{"compound": "MgCN2 (magnesium cyanamide)", "space_group": "P6_3/mmc, No. 194", "system": "(11-20) surface, t_film = 8.1 Å", "method": "r²SCAN", "ionization energy [eV]": 5.34}